DFT results

Formula, Case, Functional, Remark, Result
non-crystalline In–Ga–Zn oxide with [In]:[Ga]:[Zn] = 5:1:3, "O atom (neighbours In at 2.10 Å (which has 4 O), In at 2.10 Å (5 O), Zn at 2.12 Å (4 O), In at 2.18 Å (5 O); 2.77 Å from the defect) at an O vacancy (charge +1; the missing O was bonded to 4 In; nearest metals In at 1.9 Å, In at 2.1 Å, In at 2.1 Å, In at 2.5 Å and Zn at 3.2 Å)", r²SCAN, a learned potential made the glass; the structure isn't a minimum in HSE06; it may ionize in a larger cell; this form is never the stable one in HSE06, s-projected atomic spin population (PAW sphere) 0.007 electrons; p contribution to the atom's net spin in its projector augmented-wave (PAW) sphere 0.046 electrons
non-crystalline In–Ga–Zn oxide with [In]:[Ga]:[Zn] = 2:1:3, "In atom (neighbours O at 2.13, 2.14, 2.21 and 2.23 Å; nearest metal Zn at 3.04 Å; 2.05 Å from the defect) with the most spin in its sphere at an O vacancy (charge +1; the missing O was bonded to 2 In and 2 Zn; nearest metals Zn at 2.0 Å, In at 2.0 Å, In at 2.4 Å, Zn at 2.8 Å and In at 3.4 Å)", HSE06 on r2SCAN geometries, a learned potential made the glass; it may ionize in a larger cell; this form is never the stable one in HSE06, s-projected atomic spin population (PAW sphere) 0.157 electrons; p contribution to the atom's net spin in its projector augmented-wave (PAW) sphere 0.062 electrons; on-site d spin population (PAW sphere) 0.007 electrons
non-crystalline In–Ga–Zn oxide with [In]:[Ga]:[Zn] = 2:3:1, "O atom (neighbours Ga at 1.83 Å (which has 3 O), Ga at 1.90 Å (4 O), In at 2.48 Å (6 O); 3.06 Å from the defect) at an O vacancy holding one H (charge 0; as H on metal; the missing O was bonded to 1 In and 2 Ga; nearest metals Ga at 1.8 Å, Ga at 1.9 Å, In at 2.2 Å, Ga at 3.5 Å and Ga at 3.8 Å)", r²SCAN, a learned potential made the glass; this form is never the stable one in HSE06, s-projected atomic spin population (PAW sphere) 0.004 electrons; p contribution to the atom's net spin in its projector augmented-wave (PAW) sphere 0.076 electrons
non-crystalline In–Ga–Zn oxide with [In]:[Ga]:[Zn] = 1:1:4, "Zn atom (neighbours O at 1.99, 2.00, 2.07 and 2.16 Å; H at 1.87 Å; nearest metal Zn at 2.99 Å; 1.87 Å from the defect) at an O vacancy holding two H (charge +1; as two H on metals; the missing O was bonded to 2 In and 2 Zn; nearest metals Zn at 2.0 Å, In at 2.0 Å, Zn at 2.2 Å, In at 2.9 Å and Ga at 3.0 Å)", HSE06 on r2SCAN geometries, a learned potential made the glass; the structure isn't a minimum in HSE06; this form is never the stable one in HSE06, s-projected atomic spin population (PAW sphere) -0.004 electrons; p contribution to the atom's net spin in its projector augmented-wave (PAW) sphere 0.010 electrons; on-site d spin population (PAW sphere) 0.030 electrons
non-crystalline In–Ga–Zn oxide with [In]:[Ga]:[Zn] = 1:3:2, "In atom (neighbours O at 2.05, 2.06, 2.15, 2.20 and 2.33 Å; nearest metal Ga at 3.17 Å; 5.07 Å from the defect) at an O vacancy (charge +1; the missing O was bonded to 2 Ga and 1 Zn; nearest metals Ga at 1.8 Å, Ga at 1.9 Å, Zn at 2.7 Å, Ga at 3.5 Å and Zn at 3.6 Å)", r²SCAN, a learned potential made the glass; this form is never the stable one in HSE06, s-projected atomic spin population (PAW sphere) 0.002 electrons; p contribution to the atom's net spin in its projector augmented-wave (PAW) sphere 0.003 electrons; on-site d spin population (PAW sphere) 0.001 electrons
amorphous InGaZnO4 (cooled at 3 K/ps), "O atom (neighbours Zn at 1.88 Å (which has 3 O), In at 2.10 Å (5 O), In at 2.17 Å (4 O); 4.32 Å from the defect) at an O vacancy holding one H (charge 0; as H on metal; the missing O was bonded to 1 In, 1 Ga and 1 Zn; nearest metals Zn at 1.7 Å, In at 2.0 Å, Ga at 2.4 Å, Ga at 3.4 Å and Ga at 3.6 Å)", LAK on r2SCAN geometries, a learned potential made the glass; this form is never the stable one in HSE06, s-projected atomic spin population (PAW sphere) 0.008 electrons; p contribution to the atom's net spin in its projector augmented-wave (PAW) sphere 0.076 electrons
non-crystalline In–Ga–Zn oxide with [In]:[Ga]:[Zn] = 3:2:1, "O atom (neighbours Ga at 1.85 Å (which has 4 O), Ga at 1.90 Å (3 O), Zn at 1.91 Å (3 O); 2.63 Å from the defect) at an O vacancy holding one H (charge 0; as H on metal; the missing O was bonded to 1 Ga and 3 Zn; nearest metals Zn at 1.7 Å, Ga at 1.8 Å, Zn at 2.0 Å, In at 3.2 Å and Ga at 3.5 Å)", r²SCAN, a learned potential made the glass; this form is never the stable one in HSE06, s-projected atomic spin population (PAW sphere) 0.005 electrons; p contribution to the atom's net spin in its projector augmented-wave (PAW) sphere 0.061 electrons
amorphous oxide of Ga and Zn in the atomic ratio 5:1, "Zn atom (neighbours O at 1.94, 1.94, 2.07 and 2.20 Å; nearest metal Ga at 3.12 Å; 2.19 Å from the defect) at an O vacancy (charge +1; the missing O was bonded to 3 Ga and 1 Zn; nearest metals Ga at 1.6 Å, Zn at 2.2 Å, Ga at 2.5 Å, Ga at 2.5 Å and Ga at 3.2 Å)", HSE06 on r2SCAN geometries, a learned potential made the glass; this form is never the stable one in HSE06, s-projected atomic spin population (PAW sphere) 0.002 electrons; p contribution to the atom's net spin in its projector augmented-wave (PAW) sphere 0.003 electrons; on-site d spin population (PAW sphere) 0.005 electrons
amorphous oxide of In and Ga in the atomic ratio 2:1, "In atom (neighbours O at 2.09, 2.10, 2.12, 2.16 and 2.24 Å; nearest metal In at 3.16 Å; 5.02 Å from the defect) at an O vacancy holding one H (charge 0; as H on metal; the missing O was bonded to 2 In and 1 Ga; nearest metals In at 1.9 Å, In at 2.0 Å, Ga at 2.7 Å, In at 3.4 Å and In at 3.6 Å)", r²SCAN, a learned potential made the glass; it may ionize in a larger cell; this form is never the stable one in HSE06, s-projected atomic spin population (PAW sphere) 0.004 electrons; p contribution to the atom's net spin in its projector augmented-wave (PAW) sphere 0.002 electrons; on-site d spin population (PAW sphere) 0.001 electrons
amorphous In-Ga-Zn oxide (In:Ga:Zn = 1:3:6), "O atom (neighbours Zn at 1.96 Å (which has 3 O), Zn at 1.96 Å (4 O), Zn at 1.98 Å (4 O), Zn at 2.14 Å (5 O); 3.2 Å from the defect) at an O vacancy holding one H (charge 0; as H on metal; the missing O was bonded to 1 In, 1 Ga and 2 Zn; nearest metals Zn at 1.7 Å, Zn at 1.9 Å, Ga at 2.2 Å, In at 2.3 Å and Zn at 2.8 Å)", LAK on r2SCAN geometries, a learned potential made the glass; it may ionize in a larger cell; this form is never the stable one in HSE06, s-projected atomic spin population (PAW sphere) 0.008 electrons; p contribution to the atom's net spin in its projector augmented-wave (PAW) sphere 0.050 electrons
non-crystalline In–Ga–Zn oxide with [In]:[Ga]:[Zn] = 2:1:2, "In atom (neighbours O at 2.07, 2.15, 2.21, 2.23, 2.23 and 2.25 Å; nearest metal Zn at 3.02 Å; 4.19 Å from the defect) at interstitial H (charge 0; as H on metal; nearest metals Zn at 1.7 Å, Zn at 2.8 Å, Ga at 2.9 Å, In at 3.2 Å and In at 3.3 Å)", HSE06 on r2SCAN geometries, a learned potential made the glass; the structure isn't a minimum in HSE06; this form is never the stable one in HSE06, s-projected atomic spin population (PAW sphere) -0.001 electrons; p contribution to the atom's net spin in its projector augmented-wave (PAW) sphere 0.000 electrons; on-site d spin population (PAW sphere) 0.000 electrons
amorphous In-Ga-Zn oxide (In:Ga:Zn = 2:1:1), "Ga atom (neighbours O at 1.82, 1.83, 1.88 and 2.10 Å; H at 1.74 Å; nearest metal Ga at 2.98 Å; 1.74 Å from the defect) at an O vacancy holding two H (charge +1; as two H on metals; the missing O was bonded to 1 In, 1 Ga and 2 Zn; nearest metals In at 1.8 Å, Zn at 2.2 Å, Zn at 2.2 Å, Ga at 2.3 Å and Zn at 3.5 Å)", r²SCAN, a learned potential made the glass; the structure isn't a minimum in HSE06; this form is never the stable one in HSE06, s-projected atomic spin population (PAW sphere) -0.003 electrons; p contribution to the atom's net spin in its projector augmented-wave (PAW) sphere 0.009 electrons; on-site d spin population (PAW sphere) 0.015 electrons
amorphous oxide of In and Zn in the atomic ratio 1:1, "Zn atom (neighbours O at 1.88, 1.90, 1.94 and 2.22 Å; H at 1.85 Å; nearest metal Zn at 2.88 Å; 1.85 Å from the defect) at interstitial H (charge 0; as H on metal; nearest metals Zn at 1.8 Å, Zn at 1.8 Å, In at 3.6 Å, In at 3.6 Å and Zn at 3.6 Å)", r²SCAN, a learned potential made the glass; this form is never the stable one in HSE06, s-projected atomic spin population (PAW sphere) -0.010 electrons; p contribution to the atom's net spin in its projector augmented-wave (PAW) sphere 0.001 electrons; on-site d spin population (PAW sphere) 0.061 electrons
amorphous oxide of Ga and Zn in the atomic ratio 2:1, "Ga atom (neighbours O at 1.81, 1.83, 1.86 and 1.96 Å; nearest metal Zn at 2.74 Å; 4.65 Å from the defect) at an O vacancy (charge +1; the missing O was bonded to 3 Ga; nearest metals Ga at 1.8 Å, Ga at 1.9 Å, Ga at 2.7 Å, Ga at 3.4 Å and Zn at 3.4 Å)", r²SCAN, a learned potential made the glass; this form is never the stable one in HSE06, s-projected atomic spin population (PAW sphere) 0.006 electrons; p contribution to the atom's net spin in its projector augmented-wave (PAW) sphere 0.005 electrons; on-site d spin population (PAW sphere) 0.000 electrons
amorphous In-Ga-Zn oxide (In:Ga:Zn = 3:1:2), "In atom (neighbours O at 2.08, 2.09, 2.11, 2.12 and 2.25 Å; nearest metal Ga at 3.12 Å; 4.31 Å from the defect) at an O vacancy (charge +1; the missing O was bonded to 1 In, 2 Ga and 1 Zn; nearest metals In at 1.8 Å, Ga at 2.1 Å, Zn at 2.1 Å, Ga at 2.2 Å and In at 3.8 Å)", LAK on r2SCAN geometries, a learned potential made the glass; it may ionize in a larger cell; this form is never the stable one in HSE06, s-projected atomic spin population (PAW sphere) 0.003 electrons; p contribution to the atom's net spin in its projector augmented-wave (PAW) sphere 0.001 electrons; on-site d spin population (PAW sphere) 0.000 electrons
non-crystalline In–Ga–Zn oxide with [In]:[Ga]:[Zn] = 1:2:1, "H atom (neighbours Zn at 1.78 Å (which has 4 O), Ga at 2.19 Å (5 O); nearest O at 2.11 and 2.59 Å) with the most spin in its sphere at interstitial H (charge 0; as H on metal; nearest metals Zn at 1.8 Å, Ga at 2.2 Å, In at 3.2 Å, In at 3.3 Å and Ga at 3.3 Å)", LAK on r2SCAN geometries, a learned potential made the glass; the structure isn't a minimum in HSE06; this form is never the stable one in HSE06, s-projected atomic spin population (PAW sphere) 0.255 electrons